Calculated properties

crystal  symmetry  system  functional  remark  result
NbInS3  P21/m  -  PBEsol+DMFT  -  maximum dynamically screened moment of a d shell in the paramagnetic state 0.000 μB; maximum instantaneous local moment of a d shell 1.653 μB; quasiparticle mass enhancement 1.048
PdGe2  C2/m  -  r2SCAN  -  average Pd-site bond length (11 nearest neighbors) 2.894 Å
LiTiPtGa  P4/nmm  -  PBEsol+DMFT  -  maximum dynamically screened moment of a d shell in the paramagnetic state 0.115 μB; maximum instantaneous local moment of a d shell 1.605 μB; quasiparticle mass enhancement 1.137
PbGe3  I-42d  -  TM  -  mean density of states in a window of roughly ±0.2 eV centred on EF 0.074 states/eV per atom
PuIn2  Fd-3m  -  r2SCAN  doubtful; without LO-TO splitting  highest optical phonon frequency at Γ 209 cm⁻¹
Rh4Ni3PtGe4  P-43m  at 9 GPa  r2SCAN+SOC  -  mean density of states in a window of roughly ±0.4 eV centred on EF 0.414 states/eV per atom
Cs2Au2HfSe4  C222  -  r2SCAN  -  E_form -1.09 eV per atom
Hg2SnS2Te  I4/mmm  -  LAK  -  mean density of states in a window of roughly ±0.2 eV centred on EF 0.238 states/eV per atom